compound & space group & system & functional & work function φ [eV] \\
\hline
tetragonal C$_{2}$Yb & - & (110) slab, C2Yb termination above C2Yb & r2SCAN & 3.07 \\
BSn$_{3}$Zr$_{5}$ & P6$_{3}$/mcm & (0001) slab, a half-occupied layer of Zr$_{2}$B termination above Zr$_{3}$Sn$_{3}$ & r2SCAN & 3.35 \\
GeNb$_{5}$ & Cmmm & (110) slab, a half-occupied layer of Ge termination above Nb & r2SCAN & 4.28 \\
SnPt2Tb(10-13) surface & P6_3/mmc, #194 & Sn termination above TbPt2 & r2SCAN & 3.94 \\